Calculated properties

formula & system & method & Ge-Sn Wiberg bond order (bond to the leaving group) & intrinsic atomic orbital charge on the central Ge [e] & intrinsic atomic orbital charge on the leaving Sn [e] \\
\hline
second transition state for Ge–Sn bond cleavage by aqueous F⁻ in the GeSn cluster model Ge(OH)3-SnH3 & 3 further explicit waters, etchant at 1 mol/L, associative path; at this point: Ge-Sn breaks & ωB97M-V/SMD//B3LYP-D4 & 0.13 & 1.79 & -0.17 \\